1. Ba4Sb2S (I4/mmm): DFT-PBEsol calculated minimum direct band gap 0.586 eV
2. CaBeNH (P3m1): HSEsol cell volume per atom 10.0 Å3/atom